Crystal & System & Method & Remark & Result \\
\hline
(101)-oriented α-cristobalite SiO2 with a single-silanol surface concentration of 4.9 × 10¹⁴ cm⁻² & C atom (in CH3O3S; bonded to 3 H and S) of the adsorbed product of the step OH* + MeSO3H → O3SMe* + H2O, surface coverage 0.61 nm⁻² & HSE06 ΔSCF on r²SCAN+rVV10 geometries & its lab check passed, but had no case like this; the product may have lower forms & core-level C 1s binding energy (from the vacuum level of the adsorbate-free surface, calibrated to one measured line) 291.85 eV \\
bare Mo(110) surface & C atom (bonded to H and 2 C, and to 2 Mo of the surface; one of 2 alike) of intact adsorbed Mo(C6H6)2, surface coverage 0.89 nm⁻² & RPBE ΔSCF on r²SCAN+rVV10 geometries & its lab check passed, but had no case like this; partly dissociated, with a bond stretched by over 18%; at best metastable, as a reacted form is lower & core-level C 1s binding energy (from the Fermi level, calibrated to one measured line) 284.25 eV \\
bare Cu(111) surface & C atom (bonded to 3 H and C; one of 2 alike) of intact adsorbed acetone, surface coverage 1.14 nm⁻² & r²SCAN ΔSCF on r²SCAN+rVV10 geometries & - & core-level C 1s binding energy (from the Fermi level, calibrated to one measured line) 285.25 eV \\
bare TiN(100) surface & C atom (bonded to 3 H and C) of intact adsorbed EtCOOH, surface coverage 0.86 nm⁻² & RPBE ΔSCF on r²SCAN+rVV10 geometries & its lab check passed, but had no case like this; at best metastable, as a reacted form is lower; the hole is probably overscreened in this small cell; a charge-transfer final state, so the main line may lie higher & core-level C 1s binding energy (from the Fermi level, calibrated to one measured line) 286.59 eV \\
bare Ru(0001) surface & C atom (in C2H5Ga; bonded to 3 H and C) of reacted GaEt3 (split into C2H5Ga (on Ru) and 2 × C2H5 (on Ru)), surface coverage 0.99 nm⁻² & r²SCAN ΔSCF on r²SCAN+rVV10 geometries & its lab check passed, but had no case like this; other products may be lower; the hole is probably overscreened in this small cell; a charge-transfer final state, so the main line may lie higher & core-level C 1s binding energy (from the Fermi level, calibrated to one measured line) 284.73 eV \\
NH2/NH-terminated a-Si3N4 (4.3 NH2 nm⁻², 4.3 NH nm⁻²) & C atom (in C4F5; bonded to 2 F and C) of reacted hexafluorobutadiene (split into C4F5 (on N) and F (on Si)), surface coverage 0.86 nm⁻² & r²SCAN ΔSCF on r²SCAN+rVV10 geometries & its lab check passed, but had no case like this; one small patch, and a learned potential made the glass; the surface is metastable, as it has a lower form; other products may be lower; less sure, as electrons probably drifted into a level that the hole pulls down & core-level C 1s binding energy (from the vacuum level of the adsorbate-free surface, calibrated to one measured line) 293.60 eV \\
hydroxylated α-Al2O3(0001), with 15.3 bridging OH per nm² & C atom (bonded to 3 H and C; one of 2 alike) of intact adsorbed ZnEt2, coverage 0.73 per nm² & HSE06 ΔSCF on r²SCAN+rVV10 geometries & its lab check passed, but had no case like this & core-level C 1s binding energy (from the vacuum level of the adsorbate-free surface, calibrated to one measured line) 288.90 eV \\
HfO2(-111) (monoclinic, hydroxylated, 2.3 terminal OH nm⁻² + 2.3 bridging OH nm⁻²) & C atom (bonded to 2 H, O and C) of intact adsorbed BuOH, surface coverage 0.76 nm⁻² & HSE06 ΔSCF on r²SCAN+rVV10 geometries & its lab check passed, but had no case like this & core-level C 1s binding energy (from the vacuum level of the adsorbate-free surface, calibrated to one measured line) 291.89 eV \\
Si(100)-(2×1), with one H on each dimer atom & C atom (in C2H5O; bonded to 3 H and C) of reacted MeCHO (turned into C2H5O (with H from the slab, on Si)), coverage 0.85 per nm² & PBEsol ΔSCF on r²SCAN+rVV10 geometries & other products may be lower & core-level C 1s binding energy (from the vacuum level of the adsorbate-free surface, calibrated to one measured line) 289.65 eV \\
gaseous 2,4-dimethyl-1,3-pentadiene (Hdmpd) & C atom (bonded to H and 2 C), free molecule & r²SCAN ΔSCF on r²SCAN+rVV10 geometries & - & core-level C 1s binding energy (from the vacuum level, calibrated to one measured line) 289.78 eV; core-level C 1s binding-energy shift (relative to C bonded to 4 H in gaseous CH4) -1.06 eV; initial-state part of the C 1s shift (relative to C bonded to 4 H in gaseous CH4) 0.32 eV; final-state (screening) part of the C 1s shift (relative to C bonded to 4 H in gaseous CH4) -1.38 eV \\
clean (001) face of TiSi2 in the C54 structure & C atom (bonded to H, C and N) of intact adsorbed pyridine, surface coverage 0.64 nm⁻² & RPBE ΔSCF on r²SCAN+rVV10 geometries & its lab check passed, but had no case like this; the thin slab distorts; the surface is metastable, as it has a lower form & core-level C 1s binding energy (from the Fermi level, calibrated to one measured line) 284.74 eV \\
gaseous tris(tert-butoxy)(hydroxy)silane (Si(OH)(OtBu)3) & C atom (bonded to 3 H and C; one of 9 alike), free molecule & r²SCAN ΔSCF on r²SCAN+rVV10 geometries & - & core-level C 1s binding energy (from the vacuum level, calibrated to one measured line) 290.18 eV; core-level C 1s binding-energy shift (relative to C bonded to 4 H in gaseous CH4) -0.67 eV; initial-state part of the C 1s shift (relative to C bonded to 4 H in gaseous CH4) 0.11 eV; final-state (screening) part of the C 1s shift (relative to C bonded to 4 H in gaseous CH4) -0.78 eV \\